DFT results

According to r2SCAN meta-GGA, polar orthorhombic (Pca21) HfO2 with Ca on 6.25% of the cation sites and Nb on 12.5% of the cation sites (stress-free, one quasi-random Hf26Nb4Ca2O64 cell, single domain, axis 1 the long one and 3 along the polarization as counted from fluorite) (remark: not checked against measurements; linear only in small strains) has an elastic constant C44 of 81 GPa, an elastic constant C55 of 74 GPa and an elastic constant C66 of 119 GPa. According to DFT (PBEsol), anatase TiO2 with 2 Er for Ti and 1 O vacancy in 8 formula units (lowest arrangement found, stress-free, space group P1, the ideal anatase cell's axes a ≤ b) (remark: not checked against measurements; the anatase cell is probably only metastable) has a mean Born effective charge of Er along a of 4.26 e, a mean Born effective charge of Er along b of 3.90 e, a mean Born effective charge of Er along c of 4.32 e, a mean Born effective charge of Ti along a of 5.09 e, a mean Born effective charge of Ti along b of 4.98 e and a mean Born effective charge of Ti along c of 5.05 e. At the PBEsol ΔSCF on r²SCAN+rVV10 geometries level, a surface Hf atom (bonded to 4 F and 4 O; 2.2 Å below the adsorbate-free surface's top heavy atom) beside intact adsorbed SiHMe3 on fluorinated monoclinic HfO2(-111), with 18.3 F per nm² (coverage 0.76 per nm²) (remark: its lab check passed, but had no case like this; the surface is metastable, as it has a lower form; a bond of the surface opens; less sure for a transition metal in a compound) shows a core-level Hf 4f7/2 binding-energy shift (relative to the substrate's own line) of 0.93 eV. According to BEEF-vdW on rescaled rev-vdW-DF2 geometries, a single Ti-for-Co substitution 3.8 Å under the mixed Co–Si termination of CoSi2(110) (Ti moves off-site on relaxation) (remark: the same calculation in rev-vdW-DF2 missed its lab check on pure metals; metastable, as the impurity lies lower away from the site) has a substitution energy (Ti taken from solid Ti, Co returned to ferromagnetic solid Co) of 1.76 eV. According to DFT (PBEsol), vanadium interstitial migration in α-aluminum oxide (space group R-3c, #167) (path: the lowest for long-range travel along one line, charge +2) (remark: the supercell may bias an open shell's anisotropy; not checked against measurements) has a lowest principal value of the saddle's elastic dipole less the ground state's orientation average (positive if it expands the crystal) of 1.4 eV, a middle principal value of the saddle's elastic dipole less the ground state's orientation average (positive if it expands the crystal) of 8.7 eV and a highest principal value of the saddle's elastic dipole less the ground state's orientation average (positive if it expands the crystal) of 20.6 eV. At the DD-PBE0 on HSE06 geometries level, a Ti atom occupying a Zr lattice site complexed with F at an interstitial site in monoclinic zirconium dioxide (space group P2_1/c, #14) (charge -2, spin 1/2, about C1 symmetry, nucleus: O with 2 Zr at 2.04 to 2.07 Å, 1 Ti at 2.13 Å and 1 F at 2.30 Å, 2.13 Å from the atom with the most spin) shows an isotropic ¹⁷O hyperfine coupling a of 1.52 MHz, an axial ¹⁷O hyperfine coupling b (A∥ = a + 2b) of -1.84 MHz, a quadrupole coupling eQVzz/h of ¹⁷O of 2.55 MHz and a net spin on the atom (in its Voronoi cell) of 0.013 electrons. At the DFT (PBEsol) level, the band of the antisymmetric deformation of CH3 bonded to N (mixed with the umbrella of CH3 bonded to N; the higher in wavenumber of 2 such; 16 modes per cell) at the reacting site after the step Hf(NMe2)4 → Hf(NMe2)3* + NMe2* on bare Ir(111) (1.0 nm² cell) (remark: such values missed their lab check in r2SCAN+rVV10; the product may have lower forms) shows a harmonic wavenumber (intensity-weighted mean) of 1405 cm-1. At the r²SCAN+rVV10 level, the reaction O-Ni(iPr-amd)* + H2 → O-NiH* + HiPr-amd (co-reactant's ligand exchange; following O-H* + Ni(iPr-amd)2 → O-Ni(iPr-amd)* + HiPr-amd; the grafted Ni is bonded to one O and one OH of the surface; iPr-amd = N,N'-diisopropylacetamidinato) on α-cristobalite SiO2(101) with single silanols (one OH per surface Si) at 4.9 per nm² (1.63 nm² simulation cell) (remark: not checked against measurements; the reference surface isn't in its lowest form; the reference surface relaxed to a lower form; the surface has already gained unpaired spins) shows an adsorption energy before reaction (negative if bound) of -0.25 eV. According to DD-PBE0 on HSE06 geometries, Al on Zr's site next to La on Zr's site in HfZrO4 (space group Pc) (polar orthorhombic phase, Hf and Zr in alternate (001) planes, charge -1, spin 1/2, about C1 symmetry, nucleus: O with 1 Al at 1.87 Å, 1 O at 2.09 Å, 1 Hf at 2.12 Å and 1 La at 2.46 Å, 2.09 Å from the atom with the most spin) (remark: this charge is never the stable one) has an isotropic ¹⁷O hyperfine coupling a of -68.9 MHz, an axial ¹⁷O hyperfine coupling b (A∥ = a + 2b) of -71.8 MHz, a quadrupole coupling eQVzz/h of ¹⁷O of -6.73 MHz and a net spin on the atom (in its Voronoi cell) of 0.440 electrons. According to r2SCAN meta-GGA, an N dangling bond (backed by three Ga) with added F near the interface of Si3N4 on the polar faces of GaN (1.1 Å into the GaN from interface 2, the N face, (000-1), of GaN against Si3N4) (remark: one site in one model; the site was built around H, so may be tight; a lower structure may be missing; not checked against measurements) has a binding energy (positive if bound) relative to interstitial F 4.9 Å into the GaN (Fermi level at the VBM of GaN) of 2.06 eV. According to all-electron r²SCAN ΔSCF on r²SCAN+rVV10 geometries, a C atom (bonded to O and Fe; the lower in binding energy of 2 such; one of 3 alike) of gaseous pentacarbonyliron (Fe(CO)5) (isolated molecule) has a core-level C 1s binding-energy shift (relative to C bonded to 4 H in gaseous CH4) of 2.88 eV. According to r²SCAN with HSE06 band edges, a Bi atom occupying a Cd lattice site in zincblende cadmium sulphide (using elemental reference phases for the atomic chemical potentials) (remark: not checked against measurements) has a formation energy with Fermi level in mid gap of 1.26 eV and a most stable charge with Fermi level in mid gap of 1 e.